Simulation summary

At the HSE03 level, zircon-type lutetium(III) phosphate in I41/amd, no. 141 shows a calculated electronic band gap of 7.7 eV. Measurements on it find a band gap of 8.3 eV.
According to PBEsol, Cr in Im-3m (at 4 GPa) has a calculated electronic band gap of 0.0 eV. When Cr (bcc, Im-3m) at ambient pressure is measured, the band gap is 0 eV (a metal, no gap).
At the HSE06 level, cubic zinc monoselenide shows a calculated electronic band gap of 2.4 eV. Experiment gives it a band gap of 2.7 eV (zincblende, 298 K).
According to PBEsol, SrGaSnH in P3m1, no. 156 has a calculated electronic band gap of 0.4 eV.
At the PBEsol level, Zr2CN in R3m, no. 160 shows a calculated electronic band gap of 0.0 eV.
At the PBEsol level, ruthenia in P42/mnm, no. 136 (at 6 GPa) shows a calculated electronic band gap of 0.0 eV. In the lab, RuO2 (rutile, P42/mnm) at ambient pressure shows a band gap of 0 eV (metallic, no gap).
According to r2SCAN, tetragonal SrC2 in I4/mmm (+2% uniaxial strain along [110], other dimensions held) has a calculated electronic band gap of 2.1 eV.
At the PBE level, Ga2AlBN4 in P-42m, no. 111 (+0.75% biaxial strain in the (001) plane) shows a calculated electronic band gap of 3.0 eV.
At the HSE06 level, cubic boron monoarsenide (+2.25% biaxial strain in the (001) plane, other dimensions held) shows a calculated electronic band gap of 1.6 eV. As measured, unstrained BAs (zincblende, F-43m) has a band gap of 1.82 eV.
According to PBE0@PBE, NaCl-type calcium monosulfide (-1% uniaxial strain along [001]) has a calculated electronic band gap of 4.2 eV. Experimentally, unstrained CaS (NaCl type, Fm-3m) has a band gap of 4.43 eV (single crystal, 2 K, indirect, X conduction band to Gamma valence band).
According to r2SCAN, CaCu5-type YCu5 has a calculated electronic band gap of 0.0 eV.
According to PBE0@PBE, rock-salt NaCl in Fm-3m, no. 225 has a calculated electronic band gap of 7.3 eV. As measured, it has a band gap of 8.5 eV (NaCl type).
At the HSEsol level, rock-salt BaTe in Fm-3m (+2% biaxial strain in the (001) plane) shows a calculated electronic band gap of 2.2 eV.
At the rSCAN level, platinum diarsenide in Pa-3, no. 205 shows a calculated electronic band gap of 0.4 eV. As measured, PtAs2 (Pa-3) has a band gap of 0.5 eV (polycrystal, thermal gap, approximate, sintered sample, resistivity vs temperature).
According to revPBE, Ta3HfC4 in P4/mmm, no. 123 (on the lattice of Ta3TiC4) has a calculated electronic band gap of 0.0 eV.
According to r2SCAN, MoRu5 in P-6m2, no. 187 has a calculated electronic band gap of 0.0 eV.